With PET-MAD (a learned potential), we obtain for a (10-15) grain boundary in ruthenium where C occupies void 3, S replaces the host atom at the spacious site and O replaces the one at the compressed site a segregation energy per defect of -1.19 eV, a grain-boundary energy γ_GB of -0.0410 J m⁻² and an excess volume ΔV/A of 1.16 Å.

With LDA (SIESTA, unrelaxed, minimal basis), we obtain for a Σ27(115) boundary in copper a resistance-area product of 0.07276 fΩ m².

With PET-MAD (a learned potential), we obtain for As hopping along O-Si⁴⁺-O at a thick Si(001)/SiO2 interface, model F (around 3: Si-O-Si 122° and 130°) at +4.0% strain a formation energy E_f relative to the atom in bulk crystalline Si of 4.20 eV and an energy change ΔE of the diffusion jump of -1.66 eV.

Calculations on Si hopping along O-Sn(for Si⁴⁺)-O at a Si(110)/SiO2 interface, model A (around 28: Si-O-Si 143° and 150°) at -0.1% strain with PET-MAD (a learned potential) yield a formation energy E_f relative to the atom in bulk crystalline Si of 1.51 eV and an energy change ΔE of the diffusion jump of 1.95 eV.

Calculations on oxygen on a monolayer of Pt on Os on Pt(111) at +0.5% strain with the mean of r²SCAN and BEEF-vdW yield an O adsorption energy at 1/4 ML coverage of -0.879 eV, an energy of adsorption of additional oxygen from 1/4 up to 1/2 monolayer coverage of -0.337 eV, an oxygen adsorption energy for the coverage step from 1/2 to 1 ML of 0.526 eV, an O–surface stretching frequency at 1/4 ML of 435 cm⁻¹ and an energy to exchange the top two layers with adsorbed oxygen of -0.35 eV/atom.

Calculations on a Σ11(113) grain boundary in Cu with S for its roomy atom, in a 3-fold cell with PET-MAD (a learned potential) yield a segregation energy per defect of -0.188 eV and an excess volume ΔV/A of 0.584 Å.

With the mean of r²SCAN and BEEF-vdW, we obtain for O on Pt–Ag–Pt(111) under +3% strain an O adsorption energy at 1/4 ML coverage of -1.46 eV, an energy of adsorption of additional oxygen from 1/4 up to 1/2 monolayer coverage of -0.657 eV, an oxygen adsorption energy for the coverage step from 1/2 to 1 ML of 0.695 eV, a change in surface work function upon adsorption of 1/4 ML of -0.16 eV, an O–surface stretching frequency at 1/4 ML of 411 cm⁻¹ and an energy to exchange the top two layers with adsorbed oxygen of 0.41 eV/atom.

With LDA (SIESTA, unrelaxed, minimal basis), we obtain for a (10-11) grain boundary in Ru with interstitial O at site 2 a resistance-area product of 0.455 fΩ m².